Simulation summary

r2SCAN predicts that Sc4P3Se in Cmmm has an absorption of a small sphere in water (400 to 700 nm) of 12 μm²/μm³ and an absorption of a small sphere in water (700 to 1350 nm) of 8.9 μm²/μm³.
r2SCAN gives Sr2Ir2Ga3 in C2/m a colour CIELAB (L*) of 73, a colour CIELAB (a*) of 2, a colour CIELAB (b*) of 8 and a colour CIELAB (C*) of 9.
r²SCAN shifted to the HSE06 gap + SOC gives Bi3InTa4O16 in P1 a refractive index at 589 nm (nearly perpendicular to the ab plane) of 2.35, a refractive index at 589 nm (at 3° from b) of 2.36 and a refractive index at 589 nm (nearly perpendicular to the bc plane) of 2.43.
r2SCAN gives CaLa2GaO in P4/mmm a field gradient Vzz (Ca) of -3.52 ×10²¹ V/m², a field gradient's asymmetry (Ca) of 0.00, a quadrupole coupling size (Ca) of 3.48 MHz, a highest NQR line (Ca) of 0.745 MHz, a field gradient Vzz (La) of -9.22 ×10²¹ V/m² and a field gradient's asymmetry (La) of 0.17.
r2SCAN gives Ir in R-3m a formation energy of 0.18 eV per atom.
r2SCAN predicts that Na2MnRh2Se6 in C2/m has a largest spin moment within a sphere of 3.31 μB.
HSE06 gives RaNiF4 in Cmc21 a calculated band gap of 6.11 eV.
r²SCAN+U predicts that Pr2NiZrO6 in P21/c has a mean spins with what they induce (Ni) of 2 μB.
r2SCAN gives KGaH4 in Pnma a bulk over shear modulus of 1.81, a longitudinal sound speed of 3.30 km/s, a transverse sound speed of 1.86 km/s, a mean sound speed of 2.07 km/s, a Debye temperature of 251 K and a minimum lattice thermal conductivity of 0.65 W/(m K).
r2SCAN gives sinnerite (Cu6As4S9) a mean Bader charge (Cu) of 0.56 e, a mean Bader charge (As) of 0.74 e and a mean Bader charge (S) of -0.70 e.
r2SCAN gives Nb4VSn2 in R-3m a unscreened plasma energy of free electrons of 2.70 eV, a least unscreened plasma energy over polarisations of 2.44 eV, a lowest plasmon of 18.69 eV, a sunlight absorbed by an opaque piece of 44 %, a daylight through a 10 nm film of 18 % and a width of hyperbolic range of 0.00 eV.
r²SCAN+U gives K2Mn(SeO3)2 in R-3m a mean electron effective mass of 2.90 electron masses.